Q: What does r²SCAN give for orthorhombic CaFe6Ga6 [Immm]?
A: The resistivity–mean free path product along the worst axis is 20.6 ×10⁻¹⁶ Ω m².

Task: estimate the r²SCAN+rVV10 result for orthorhombic In3Sn2Bi2 [Immm].
Answer: resistivity–mean free path product along the worst axis 12.7 ×10⁻¹⁶ Ω m²